Computed values

orthorhombic PbCd2STe2 [Imm2], +1.5% biaxial strain in the (001) plane by HSE06 => longest distance from Te to its first shell of neighbours 3.122 Å, strain normal to the (001) plane -2.208 %
β-tellurium(IV) oxide, -3% biaxial strain in the (001) plane by HSE06+D3 => longest distance from Te to its first shell of neighbours 2.122 Å, strain normal to the (001) plane 2.624 %
triclinic ordered RbTe0.5Se0.5S2 [P1] by HSE06 => longest distance from Te to its first shell of neighbours 2.859 Å
monoclinic PdTeO3 [P2_1/m], +1% biaxial strain in the (001) plane by r²SCAN+rVV10 => longest distance from Te to its first shell of neighbours 1.961 Å, strain normal to the (001) plane -0.859 %
monoclinic ordered In0.625Ga0.375Te [Pm], +1.5% biaxial strain in the (001) plane by PBEsol => longest distance from Te to its first shell of neighbours 3.505 Å, strain normal to the (001) plane -0.407 %
monoclinic CrBi4Te7 [C2/m], +1.6% biaxial strain in the (010) plane by PBEsol => longest distance from Te to its first shell of neighbours 3.363 Å, strain normal to the (010) plane -1.221 %
orthorhombic Cu2SnTe3 [Cmc2_1] by r2SCAN => longest distance from Te to its first shell of neighbours 2.878 Å
monoclinic Cu2HfTe3 [C2/m], -2.4% uniaxial strain along [100] by HSE06 => longest distance from Te to its first shell of neighbours 3.059 Å, mean transverse strain 0.480 %
orthorhombic Sc2S2Te [Immm], -1.5% biaxial strain in the (001) plane by HSE06 => longest distance from Te to its first shell of neighbours 2.891 Å, strain normal to the (001) plane 1.232 %
orthorhombic ordered Mg0.5Cd0.5Te [Amm2], +2% uniaxial strain along [010] by HSE06 => longest distance from Te to its first shell of neighbours 2.939 Å, mean transverse strain -0.562 %
Bi4S3Te3 [Cm], +3% biaxial strain in the (0001) plane by r²SCAN+D3(BJ) => longest distance from Te to its first shell of neighbours 3.048 Å, strain normal to the (0001) plane -3.399 %
orthorhombic Pb3MgHg2Te6 [Cmmm] by r2SCAN => longest distance from Te to its first shell of neighbours 3.257 Å
monoclinic Ir3Se2Te4 [C2/m], -0.75% uniaxial strain along [100] by r2SCAN => longest distance from Te to its first shell of neighbours 2.874 Å, mean transverse strain 0.252 %
orthorhombic Mg3YTe4 [Cmmm] by r2SCAN => longest distance from Te to its first shell of neighbours 3.090 Å
orthorhombic Zr2N2Te [Immm] by HSE06 => longest distance from Te to its first shell of neighbours 2.983 Å
monoclinic Ge6Se5Te [C2/m], at 0.5 GPa by r2SCAN => longest distance from Te to its first shell of neighbours 2.943 Å, change in volume -1.286 %